Computed values

Task: estimate the r2SCAN+U result for MoYF6 (space group #148).
Answer: magnetic moment 0.00 μ_B/atom

Q: What does DFT (r2SCAN) give for Hf16O32C (space group #1) (ISPIN = 1)?
A: The mean atomic volume is 11.1 Å^3/atom.

Task: estimate the r2SCAN+rVV10 result for Ag3Tb2RbTe5 (space group #63).
Answer: ΔHf -1.04 eV per atom

Q: What does r2SCAN with independent particles and HSE06's gap, where absorption reaches 1 per μm give for BeMgSe2 (space group #122) (gap: HSE06, wavelength: 589, thickness: 500) (remark: 0.59 eV above the gap)?
A: The absorption onset (α = 1 μm⁻¹) is 4.23 eV.